{"formula": "Bi1 In3 Sn1(100) surface", "sg": "C2/m", "case": "11.4 Å slab", "xc": "DFT (PBEsol)", "mean NN distance [angstrom]": 3.035, "vertical distance between the film's topmost and bottommost nuclei [angstrom]": 10.04, "minimum interatomic distance [angstrom]": 2.997}
{"formula": "Au1 Ba2 N2(010) surface", "sg": "C2/c", "case": "4.3 Å slab", "xc": "r2SCAN meta-GGA", "mean NN distance [angstrom]": 2.147, "vertical distance between the film's topmost and bottommost nuclei [angstrom]": 3.160, "minimum interatomic distance [angstrom]": 1.258}
{"formula": "Ca8 In1 Mg2(010) surface", "sg": "Imm2", "case": "8.8 Å slab", "xc": "r2SCAN meta-GGA", "mean NN distance [angstrom]": 3.310, "vertical distance between the film's topmost and bottommost nuclei [angstrom]": 7.707, "minimum interatomic distance [angstrom]": 3.256}
{"formula": "Ga1 In1 N3 Y1", "case": "slab model of the (100) surface, roughly 11 angstroms thick, using the ordered phase's crystallographic axes, outermost nitrogen atoms replaced by phosphorus", "xc": "DFT (PBEsol)", "mean NN distance [angstrom]": 2.102, "thickness t measured between outermost atomic centres [angstrom]": 10.59, "nearest-neighbour distance from a substitution site to the rest of the slab [angstrom]": 2.312}
{"formula": "Ir1 V9(100) surface", "sg": "C2/m", "case": "12.0 Å slab", "xc": "DFT (PBEsol)", "mean NN distance [angstrom]": 2.452, "vertical distance between the film's topmost and bottommost nuclei [angstrom]": 10.57, "minimum interatomic distance [angstrom]": 2.353}
{"formula": "rutile MoO2(110) surface", "sg": "P42/mnm", "case": "13.1 Å slab", "xc": "r2SCAN meta-GGA", "mean NN distance [angstrom]": 1.968, "vertical distance between the film's topmost and bottommost nuclei [angstrom]": 12.32, "minimum interatomic distance [angstrom]": 1.908}
{"formula": "Mg2CuInS4", "sg": "I-42m", "case": "(100) surface, 8.4 Å film", "xc": "HSE06 hybrid DFT", "mean NN distance [angstrom]": 2.386, "vertical distance between the film's topmost and bottommost nuclei [angstrom]": 8.262, "minimum interatomic distance [angstrom]": 2.132}
{"formula": "HfMoSi4", "sg": "P4/mmm", "case": "(110) surface, 9.1 Å film", "xc": "r2SCAN meta-GGA", "mean NN distance [angstrom]": 2.584, "vertical distance between the film's topmost and bottommost nuclei [angstrom]": 6.991, "minimum interatomic distance [angstrom]": 2.501}
{"formula": "Au1 In4 Ti5(101) surface", "sg": "P4/mmm", "case": "11.7 Å slab", "xc": "r2SCAN meta-GGA", "mean NN distance [angstrom]": 2.825, "vertical distance between the film's topmost and bottommost nuclei [angstrom]": 10.92, "minimum interatomic distance [angstrom]": 2.586}
{"formula": "CaRh2Ge2", "sg": "P4/nmm", "case": "(100) surface, 6.3 Å film", "xc": "r2SCAN meta-GGA", "mean NN distance [angstrom]": 2.559, "vertical distance between the film's topmost and bottommost nuclei [angstrom]": 4.281, "minimum interatomic distance [angstrom]": 2.392}
{"formula": "Ag2 Au2 La1(100) surface", "sg": "I4/mmm", "case": "4.0 Å slab", "xc": "r2SCAN meta-GGA", "mean NN distance [angstrom]": 2.814, "vertical distance between the film's topmost and bottommost nuclei [angstrom]": 2.559, "minimum interatomic distance [angstrom]": 2.729}
{"formula": "Ag3 Cu1 In3(0001) surface", "sg": "P63/mmc", "case": "11.2 Å slab", "xc": "r2SCAN meta-GGA", "mean NN distance [angstrom]": 2.719, "vertical distance between the film's topmost and bottommost nuclei [angstrom]": 9.280, "minimum interatomic distance [angstrom]": 2.707}